We ran r²SCAN + a Boltzmann size-effect model on hexagonal close-packed Os (monocrystalline with (10-11) top facet, current flow along [-12-10], zero surface specularity) and found that its thin-film resistivity at 295 K (5 nm thick) is 13.6 μΩ cm, its thin-film resistivity at 295 K (10 nm thick) is 11.1 μΩ cm and its thin-film resistivity at 295 K (20 nm thick) is 9.72 μΩ cm.
We ran PBEsol ΔSCF on r²SCAN+rVV10 geometries on a C atom (in C10H29N4Ta; bonded to 3 H and N; one of 6 alike) of reacted Ta(NtBu)(NMe2)3 (turned into C10H29N4Ta (with H2 from the slab, on O)) on hydroxylated α-cristobalite SiO2(101) (single silanols, 4.9 OH/nm²) (at a coverage of 0.61/nm²) (remark: its lab check passed, but had no case like this; other products may be lower) and found that its core-level C 1s binding energy (from the vacuum level of the adsorbate-free surface, calibrated to one measured line) is 291.54 eV.